Simulation summary

PBEsol on HSE06 bands + spin-orbit coupling gives conduction-band electrons in wurtzite ZnTe a total DOS mass md* at room temperature of 0.12 m₀, a 300 K effective density of states of the band of 0.11 ×10¹⁹ per cm³, a S (model, 1e18 cm⁻³, 300 K) of -210 μV/K, a modeled maximum power factor at room temperature of 9.3 μW/(cm K²), a high-frequency dielectric constant of 7.50 and a static dielectric constant of 9.8.
PBEsol on HSE06 bands gives conduction-band electrons in cubic MgO₂ (remark: At their thermal speed the carriers would travel less than 0.5 nm between collisions, so transport in bands, which the calculation assumes, doesn't hold) a total DOS mass md* at room temperature of 14 m₀, a 300 K effective density of states of the band of 130 ×10¹⁹ per cm³, a S (model, 1e18 cm⁻³, 300 K) of -760 μV/K, a modeled maximum power factor at room temperature of 15 μW/(cm K²), a high-frequency dielectric constant of 2.70 and a static dielectric constant of 6.2.
PBEsol on HSE06 bands gives electrons in CuAu-ordered InGaP2 [P-4m2] a total DOS mass md* at room temperature of 0.12 m₀, a 300 K effective density of states of the band of 0.10 ×10¹⁹ per cm³, a S (model, 1e18 cm⁻³, 300 K) of -180 μV/K, a modeled maximum power factor at room temperature of 13 μW/(cm K²), a high-frequency dielectric constant of 9.20 and a static dielectric constant of 11.8.
PBEsol on HSE06 bands + spin-orbit coupling gives hole carriers in S1 Se7 Zn8 [No. 216] a total DOS mass md* at room temperature of 1.0 m₀, a 300 K effective density of states of the band of 2.6 ×10¹⁹ per cm³, a S (model, 1e18 cm⁻³, 300 K) of 450 μV/K, a modeled maximum power factor at room temperature of 9.2 μW/(cm K²), a high-frequency dielectric constant of 6.10 and a static dielectric constant of 9.2.
PBEsol on HSE06 bands + spin-orbit coupling predicts that hole carriers in B3 BeSe has a total DOS mass md* at room temperature of 0.90 m₀, a 300 K effective density of states of the band of 2.2 ×10¹⁹ per cm³, a S (model, 1e18 cm⁻³, 300 K) of 430 μV/K, a modeled maximum power factor at room temperature of 24 μW/(cm K²), a high-frequency dielectric constant of 5.50 and a static dielectric constant of 7.2.
PBEsol on HSE06 bands + spin-orbit coupling gives hole carriers in zinc-blende AlAs a total DOS mass md* at room temperature of 0.91 m₀, a 300 K effective density of states of the band of 2.2 ×10¹⁹ per cm³, a S (model, 1e18 cm⁻³, 300 K) of 420 μV/K, a modeled maximum power factor at room temperature of 17 μW/(cm K²), a high-frequency dielectric constant of 8.40 and a static dielectric constant of 10.4.
PBEsol on HSE06 bands + spin-orbit coupling gives hole carriers in cubic GaN a total DOS mass md* at room temperature of 2.4 m₀, a 300 K effective density of states of the band of 9.6 ×10¹⁹ per cm³, a S (model, 1e18 cm⁻³, 300 K) of 580 μV/K, a modeled maximum power factor at room temperature of 55 μW/(cm K²), a high-frequency dielectric constant of 5.20 and a static dielectric constant of 9.8.
PBEsol on HSE06 bands + spin-orbit coupling gives hole carriers in chalcopyrite MgGeP₂ a total DOS mass md* at room temperature of 0.44 m₀, a 300 K effective density of states of the band of 0.72 ×10¹⁹ per cm³, a S (model, 1e18 cm⁻³, 300 K) of 340 μV/K, a modeled maximum power factor at room temperature of 11 μW/(cm K²), a high-frequency dielectric constant of 8.40 and a static dielectric constant of 10.8.
PBEsol on HSE06 bands + spin-orbit coupling gives hole carriers in Al4 As1 Sb3 [No. 215] a total DOS mass md* at room temperature of 0.64 m₀, a 300 K effective density of states of the band of 1.3 ×10¹⁹ per cm³, a S (model, 1e18 cm⁻³, 300 K) of 380 μV/K, a modeled maximum power factor at room temperature of 22 μW/(cm K²), a high-frequency dielectric constant of 10.0 and a static dielectric constant of 11.5.
PBEsol on HSE06 bands + spin-orbit coupling predicts that hole carriers in 6H-SiC has a total DOS mass md* at room temperature of 2.0 m₀, a 300 K effective density of states of the band of 7.2 ×10¹⁹ per cm³, a S (model, 1e18 cm⁻³, 300 K) of 550 μV/K, a modeled maximum power factor at room temperature of 48 μW/(cm K²), a high-frequency dielectric constant of 6.40 and a static dielectric constant of 9.8.
PBEsol on HSE06 bands gives conduction-band electrons in Al1 In7 P8 [No. 216] a total DOS mass md* at room temperature of 0.11 m₀, a 300 K effective density of states of the band of 0.092 ×10¹⁹ per cm³, a S (model, 1e18 cm⁻³, 300 K) of -170 μV/K, a modeled maximum power factor at room temperature of 13 μW/(cm K²), a high-frequency dielectric constant of 9.00 and a static dielectric constant of 11.8.
PBEsol on HSE06 bands predicts that hole carriers in corundum-type Ga₂O₃ (remark: The power factor isn't converged with the carriers' mesh of wavevectors) has a total DOS mass md* at room temperature of 6.7 m₀, a 300 K effective density of states of the band of 43 ×10¹⁹ per cm³, a S (model, 1e18 cm⁻³, 300 K) of 670 μV/K, a modeled maximum power factor at room temperature of 20 μW/(cm K²), a high-frequency dielectric constant of 3.90 and a static dielectric constant of 14.5.
PBEsol on HSE06 bands gives holes in CaSnO3 [R-3] (remark: The power factor isn't converged with the carriers' mesh of wavevectors; At their thermal speed the carriers would travel less than 0.5 nm between collisions, so transport in bands, which the calculation assumes, doesn't hold) a total DOS mass md* at room temperature of 17 m₀, a 300 K effective density of states of the band of 180 ×10¹⁹ per cm³, a S (model, 1e18 cm⁻³, 300 K) of 790 μV/K, a modeled maximum power factor at room temperature of 11 μW/(cm K²), a high-frequency dielectric constant of 3.50 and a static dielectric constant of 10.9.
PBEsol on HSE06 bands + spin-orbit coupling gives conduction-band electrons in stibnite Sb₂S₃ a total DOS mass md* at room temperature of 1.3 m₀, a 300 K effective density of states of the band of 3.7 ×10¹⁹ per cm³, a S (model, 1e18 cm⁻³, 300 K) of -490 μV/K, a modeled maximum power factor at room temperature of 5.9 μW/(cm K²), a high-frequency dielectric constant of 10.9 and a static dielectric constant of 66.3.
PBEsol on HSE06 bands + spin-orbit coupling predicts that hole carriers in rock-salt YN [No. 225] has a total DOS mass md* at room temperature of 0.89 m₀, a 300 K effective density of states of the band of 2.1 ×10¹⁹ per cm³, a S (model, 1e18 cm⁻³, 300 K) of 440 μV/K, a modeled maximum power factor at room temperature of 19 μW/(cm K²), a high-frequency dielectric constant of 9.50 and a static dielectric constant of 85.8.
PBEsol on HSE06 bands gives conduction-band electrons in rock-salt CaO [No. 225] a total DOS mass md* at room temperature of 1.3 m₀, a 300 K effective density of states of the band of 3.6 ×10¹⁹ per cm³, a S (model, 1e18 cm⁻³, 300 K) of -480 μV/K, a modeled maximum power factor at room temperature of 15 μW/(cm K²), a high-frequency dielectric constant of 3.40 and a static dielectric constant of 16.5.